Ag2CuFeO4 (No. 10), temperature: 300 K by r²SCAN+U → cubic forces at classical thermal displacements percent of harmonic 18, four phonon percent of heat carrying phonons scattering 16, tunnelling percent of conductivity 1
KMnSb (No. 129), temperature: 300 K by r²SCAN+rVV10 → cubic forces at classical thermal displacements percent of harmonic 22, four phonon percent of heat carrying phonons scattering 8, tunnelling percent of conductivity 2
face-centered cubic palladium, temperature: 600 K by r2SCAN → cubic forces at classical thermal displacements percent of harmonic 25, four phonon percent of heat carrying phonons scattering 21, tunnelling percent of conductivity 1
InSiTe3 (P-31m), at 600 K by r²SCAN+rVV10 → cubic forces at classical thermal displacements percent of harmonic 26, four phonon percent of heat carrying phonons scattering 12, tunnelling percent of conductivity 13